{"compound": "bare Co(0001)", "system": "O atom (bonded to S) of intact adsorbed MeSO3H, coverage 1.19 per nm²", "method": "r2SCAN+rVV10", "remark": "at best metastable, as a reacted form is lower", "d_O-S [Å]": 1.42, "height z (z = 0 at the top heavy atom of the adsorbate-free surface) [Å]": 4.6}